Computed values

Calculations on KBa4As3O in I4/mcm with r²SCAN+rVV10 yield a mean Bader basin volume (K) of 21.8 Å³, a mean Bader basin volume (Ba) of 28.8 Å³, a mean Bader basin volume (As) of 41.0 Å³ and a mean Bader basin volume (O) of 18.3 Å³.
With r²SCAN+U, we obtain for Sr3Mn2ZrO9 in P-3m1, no. 164 a mean Bader basin volume (Sr) of 15.5 Å³, a mean Bader basin volume (Mn) of 6.5 Å³, a mean Bader basin volume (Zr) of 9.5 Å³ and a mean Bader basin volume (O) of 12.2 Å³.